Simulation summary

Compound & Symmetry & System & Method & Remark & Result \\
\hline
Hf$_3$S$_2$Se$_2$Te$_2$ & C2/m, no. 12 & two-dimensional crystal, 1-layer slab & rev-vdW-DF2 & doubtful & work function 5.03 eV \\
hexagonal La2O3 & P-3m1 & (11-20) surface, 5.9 Å film & r2SCAN meta-GGA & - & ionization energy 3.82 eV \\
YRu$_2$Si$_2$ & I4/mmm, no. 139 & $\mathrm{Ce_{Y}}$ center, substituted fraction x = 1/5 & r2SCAN meta-GGA & - & substitution energy 0.24 eV \\
TiAl & - & (110) film, about 8 Å thick ({100} on the underlying cubic axes) & GGA-PBE & - & density of states within about 0.2 eV of the Fermi level 1.115 states/eV per atom \\
TiW$_2$ & Fmmm, no. 69 & - & GGA-PBE & - & volume 16.1 Å³/atom \\
HfZrC$_2$ & P$\bar{6}$m2, no. 187 & (11$\bar{2}$0)-oriented surface, 10.0 Å thick film & MACE-MPA-0 (machine-learned potential) & - & surface energy 2.99 J/m2 \\
TiRu$_2$Al & P4/mmm, no. 123 & (110)-oriented surface, 6.4 Å thick film & GGA-PBEsol & - & density of states within about 0.2 eV of the Fermi level 0.862 states/eV per atom \\
CsCl-type CoAl & - & (110)-oriented surface, 10.1 Å thick film & DFT-LDA & doubtful: it includes the strain energy of another functional's geometry & surface energy 2.70 J/m2 \\
K$_2$PdC$_2$ & P$\bar{3}$m1, no. 164 & neutral $\mathrm{V_{C}}$ center, 30-atom supercell, referenced to the pure elements & SevenNet-0+D3(BJ) (machine-learned potential) & - & defect formation energy 2.63 eV \\
PtHgIn & P3m1, no. 156 & $\mathrm{Cd_{In}}$ center (site 3 of 3), substituted fraction x = 1/12 & GGA-PBEsol & - & substitution energy 0.43 eV \\
WMo$_7$N$_8$ & P$\bar{6}$m2, no. 187 & - & GGA-PBEsol & - & lattice constant a 2.833 Å; lattice constant c 22.64 Å \\
In$_2$NAs & Pmn2$_1$, no. 31 & biaxially strained by +2.4% in the ordered crystal's own (001) plane & r2SCAN meta-GGA & - & calculated gap between filled and empty levels 0.000 eV \\